## monoclinic Tl5I5Br in C2/m
r2SCAN+rVV10 results
field gradient Vzz (Br): -1.41 ×10²¹ V/m²
field gradient's asymmetry (Br): 0.80
quadrupole coupling size (Br): 10.5 MHz
highest NQR line (Br): 5.80 MHz